Simulation summary

W2IrRh (P4/mmm); DFT (r2SCAN); formation energy -0.22 eV atom⁻¹
CdBi4Sb4Se (R3m, rhombohedral); DFT (r2SCAN); formation energy -0.04 eV atom⁻¹
Zn3N2 (zinc nitride) (C2/m, monoclinic); hybrid DFT (HSE06); formation energy 0.18 eV atom⁻¹ [measured: Zn3N2 (Ia-3): formation enthalpy = -5.4 kcal/mol (298.15 K)]
RbBaSrTlI6 (R3, rhombohedral); optB86b-vdW (remark: doubtful: it includes the strain energy of another functional's geometry); formation energy -1.77 eV atom⁻¹
CaLiIn5 (P4/mmm); rSCAN (remark: doubtful: it includes the strain energy of another functional's geometry); formation energy -0.30 eV atom⁻¹
Cu2MnZrSe4 (Fmm2); optPBE-vdW; formation energy -0.59 eV atom⁻¹
HfRu2Sb2 (I4/mmm); PET-MAD-S 1.6 (machine-learned potential); formation energy 0.07 eV atom⁻¹
SrScZn2Ga2 intermetallic (P-3m1, trigonal); DFT (LDA); formation energy -0.52 eV atom⁻¹
Li2TlAsTe4 (I-42m, tetragonal); MACE-MPA-0 (machine-learned potential); formation energy -0.40 eV atom⁻¹
Sc3B4 (scandium boride) (Immm, orthorhombic); DFT (r2SCAN); formation energy -0.72 eV atom⁻¹
ordered Mg0.5Cd0.5Se (P4/mmm, tetragonal); DFT-PBEsol; formation energy -0.85 eV atom⁻¹
K5AuI3Br (Cm); DFT-PBEsol; formation energy -1.35 eV atom⁻¹
Ag2CdThTe4 (P2/m); DFT (r2SCAN); formation energy -0.61 eV atom⁻¹
Cs2Na2Mg4SbAs3 (I4mm, tetragonal); optPBE-vdW; formation energy -0.66 eV atom⁻¹
Tl2BiOF5 (I4mm, tetragonal); DFT-PBEsol; formation energy -1.63 eV atom⁻¹
TiMoPt6 intermetallic (P4/mmm, tetragonal); BLYP (remark: doubtful: it includes the strain energy of another functional's geometry); formation energy -0.38 eV atom⁻¹